First-principles data

* HfAl2O5 glass, reaction Al-O + H2 → Al-H + H-O of one molecule with one Al-O bond, attack at the Al of one AlO5 unit, 1.82 Å bond taken as typical, leaving O shared by 3 Al at 98° and 132° to this bond: r2SCAN+rVV10 (remark: a learned potential made the glass; other bonds change too; the attacked bond doesn't fully break) zero-point energy correction to the transition-state energy relative to the free gas and the empty glass 0.15 eV, zero-point energy correction to the reaction energy (relative to the free gas and the empty glass) 0.29 eV
* SrTiO3 glass, reaction Sr-O + NH3 → Sr-NH2 + H-O of one molecule with one Sr-O bond, one Sr–O bond (2.41 Å, chosen for a low saddle-point energy), Sr under attack 7-fold coordinated by O, leaving O shared by 2 Ti and 1 Sr at 106° and 159° to the bond: r2SCAN+rVV10 (remark: a learned potential made the glass; other bonds change too; rough, as the saddle's unstable mode wasn't resolved; the attacked bond doesn't fully break) zero-point energy correction to the transition-state energy relative to the free gas and the empty glass 0.03 eV
* silanol-terminated SiO2(101) in the α-cristobalite structure, αOH = 4.9 OH/nm² (single silanols only), reaction O-Ta(NMe2)4* + O3 → O-Ta(NMe2)3(NMeCH2-OOOH)* (oxidant's insertion; following O-H* + Ta(NMe2)5 → O-Ta(NMe2)4* + HNMe2; the grafted Ta is bonded to one O of the surface), A = 1.63 nm² per surface cell: r2SCAN+rVV10 ZPE correction to the apparent activation barrier, measured from the separated reactants 0.01 eV, ZPE(product) − ZPE(separated reactants) 0.12 eV